First-principles data

Formula  Functional  Remark  Thermochemical threshold energy at 0 K [eV]
the gas-phase ion-pair formation e⁻ + CaI2 → CaI⁺ + I⁻ + e⁻  B2GP-PLYP-D3(BJ)//ωB97X-D3(BJ)  not checked against measurements  6.67
gas-phase dissociative ionization e⁻ + Si(NMe2) → Si + NMe2⁺ + 2 e⁻  ωB97M-V//ωB97X-D3(BJ)  not checked against measurements; a ground state's spin is unsure; the ion is taken intact, though it has a lower isomer  12.76